{"formula": "m-hafnium oxide", "case": "Sr_{Hf}–Cu_{i}, charge +1", "xc": "r2SCAN meta-GGA", "Bader charge of O (one atom 4.1 Å from the defect's centre) [e]": -1.34, "Bader charge of Hf (one atom 4.5 Å from the defect's centre) [e]": 2.65, "Bader charge of O (one atom 4.7 Å from the defect's centre) [e]": -1.34}